First-principles data

monoclinic HfO2 (space group P21/c, #14), complex formed by a H interstitial defect and a F-for-O substitution, O site with 3 Hf ligands, mean bond length 2.08 Å, net spin moment 1 μB when the charge is +1 and 0 μB when it is 0, metastable geometry at charge +1; r2SCAN + one-dimensional multiphonon theory with HSE06 coupling (remark: one charge is never the lowest (negative U); one vibration describes it poorly; other routes probably dominate; depends on where the coupling is taken; such values missed their lab check badly, and real capture can be far faster); direct multiphonon electron capture cross-section at 300 K, charge state +1 8.4e-15 cm²
4H-SiC, Pt-for-Si substitution, Si_h site, net magnetic moment 0 μB when the charge is +2 and 1 μB when it is +1; DD-r2SCAN + one-dimensional multiphonon theory with HSE06 coupling (remark: such values missed their lab check badly, and real capture can be far faster); hole capture cross-section σp at 300 K via direct multiphonon emission, defect charge q = +1 before capture 6e-20 cm²
beta-Si3N4 (space group P63/m), interstitial Ag, net spin 0 μB at charge +1 and 1 μB at charge 0; r2SCAN + one-dimensional multiphonon theory with HSE06 coupling (remark: from an extrapolated curve; other routes probably dominate; such values missed their lab check badly, and real capture can be far faster); direct multiphonon electron capture cross-section at 300 K, charge state +1 4.8e-15 cm²
diamond cubic Si (space group Fd-3m), interstitial Sc, net spin 0 μB at charge +3 and 1 μB at charge +2; HISS + one-dimensional multiphonon theory with HSE06 coupling (remark: other routes probably dominate; such values missed their lab check badly, and real capture can be far faster); hole capture cross-section σp at 300 K via direct multiphonon emission, defect charge q = +2 before capture 5.2e-21 cm²
α-GaN, Ru interstitial defect, spin-polarized, total moment 1 μB at charge state +1 and 0 μB at charge state 0, not the lowest-energy structure but a metastable one at charge state 0; r2SCAN + one-dimensional multiphonon theory with HSE06 coupling (remark: one charge is never the lowest (negative U); one charge would lose its carrier to a band; from an extrapolated curve; such values missed their lab check badly, and real capture can be far faster); hole capture cross-section σp at 300 K via direct multiphonon emission, defect charge q = 0 before capture 2.7e-23 cm²
InGaZnO4 (space group P2/m, #10), complex formed by an O vacancy and a Ga-on-Zn antisite defect, cation-ordered model, O sublattice site surrounded by 3 In + 1 Zn at 2.12 Å on average, spin moment 1 μB at charge +2 and 0 μB at charge +1, higher-energy local minimum at charge +1; HISS + one-dimensional multiphonon theory with HSE06 coupling (remark: one charge is never the lowest (negative U); the pair isn't bound at some charges; one vibration describes it poorly; such values missed their lab check badly, and real capture can be far faster); hole capture cross-section σp at 300 K via direct multiphonon emission, defect charge q = +1 before capture 4.5e-24 cm²
α-quartz SiO2, complex formed by a H interstitial defect and a Mg-for-Si substitution, spin-polarized, total moment 0 μB at charge state +1 and 1 μB at charge state 0, not the lowest-energy structure but a metastable one at charge state +1; HSE06 + one-dimensional multiphonon theory (remark: it has rearranged away from the named sites; a lower electronic state was found; one vibration describes it poorly; from an extrapolated curve; other routes probably dominate; such values missed their lab check badly, and real capture can be far faster); direct multiphonon electron capture cross-section at 300 K, charge state +1 9e-16 cm²; direct multiphonon electron capture cross-section at 150 K, charge state +1 7.2e-16 cm²; direct multiphonon electron capture cross-section at 450 K, charge state +1 1.4e-15 cm²; Cn (300 K, direct multiphonon capture, defect charge q = +1 before capture) 1.5e-08 cm³/s; local Arrhenius activation energy of the electron-capture cross-section σn at about 300 K, trap charge +1 before capture 0.02 eV